Computed values

The reaction O-Ni(iPr-amd)* + H2 → O-NiH* + HiPr-amd (co-reactant's ligand exchange; following O-H* + Ni(iPr-amd)2 → O-Ni(iPr-amd)* + HiPr-amd; the grafted Ni is bonded to one O and one OH of the surface; iPr-amd = N,N'-diisopropylacetamidinato) on low-cristobalite SiO$_2$(101) with 4.9 single silanol groups per square nanometre (1.63 nm² surface cell) was studied in ωB97M-V//r2SCAN+rVV10 (remark: not checked against measurements; the reference surface isn't in its lowest form; the reference surface relaxed to a lower form), where its ΔE$_{rxn}$ from the separated reactants to the separated products equals 1.23 eV, its E$_{rxn}$ with the gaseous product still adsorbed, relative to the separated reactants equals -0.42 eV and its energy cost of desorbing the gaseous product from the surface equals 1.65 eV. the decomposition of chemisorbed or physisorbed SiHCl$_3$ to surface-bound SiHCl$_2$ and Cl on Si/Ti-terminated Ti$_5$Si$_3$(0001) was studied in optB88-vdW//rev-vdW-DF2 (remark: not checked against measurements; the program warned about an electronic state), where its reaction energy at infinite separation of the adsorbed species equals -1.89 eV. Within PBE0-D3(BJ) on r2SCAN+rVV10 geometries, the reaction Mg-O + HF → Mg-F + H-O of one molecule with one Mg-O bond in CaMgSi$_2$O$_6$ with an amorphous structure (for one 1.97 Å bond chosen as representative, with 4 O around the Mg under attack and 1 Si plus 2 Mg around the leaving O, at 112° and 125° to the bond) (remark: the same calculation in r2SCAN+rVV10 missed its lab check on reaction energies; a learned potential made the glass; other bonds change too; the search is unsure in glasses with a metal; the molecule falls apart with no barrier; the attacked bond doesn't fully break) is found to have a product-state energy with the free molecule plus empty glass as the zero of energy (negative = more stable) of -0.25 eV. the reaction NH$_3$* + Cl* → NH$_2$* + HCl* on Ru(0001) precovered with 5.9 Cl per nm² (surface cell area 1.02 nm²) was studied in RPBE//rev-vdW-DF2 (remark: not checked against measurements), where its reaction energy at infinite separation of the adsorbed species equals 1.51 eV. The reaction Si-O + NH3 → Si-NH2 + H-O of one molecule with one Si-O bond in Zn$_2$SiO$_4$ with an amorphous structure (for one 1.63 Å Si–O bond chosen for a low-energy transition state, attacked Si bonded to 4 O, leaving O bonded to 1 Si and 2 Zn at 112° and 141° to that bond) was studied in r2SCAN on r2SCAN+rVV10 geometries (remark: the same calculation in r2SCAN+rVV10 missed its lab check on reaction energies; a learned potential made the glass; other bonds change too; the search is unsure in glasses with a metal; the attacked bond doesn't fully break; includes a lasting rearrangement of the glass), where its product-state energy with the free molecule plus empty glass as the zero of energy (negative = more stable) equals 0.54 eV. the decomposition of chemisorbed or physisorbed CH$_3$CCHC to surface-bound CH$_2$CCHC and H on Al/Ru-terminated RuAl(110) was studied in rev-vdW-DF2 (remark: not checked against measurements), where its reaction energy at infinite separation of the adsorbed species equals -0.20 eV. the reaction Al(N(CH3)2)2(acac)* → Al(N(CH3)2)(acac)* + N(CH3)2* on Al/Cu-terminated η2-CuAl(001) (axes b < c < a) (acac: acetylacetonate) was studied in rev-vdW-DF2 (remark: this method puts whole depositions too far uphill), where its reaction energy at infinite separation of the adsorbed species equals -0.15 eV. Within r2SCAN+rVV10//rev-vdW-DF2, the CH₃CNC(CH₂)CH₂* → CH₃CNC(CH)CH₂* + H* step on the (101) face of Al/Cu-terminated θ-CuAl₂ (remark: not checked against measurements) is found to have a reaction energy at infinite separation of the adsorbed species of 0.55 eV.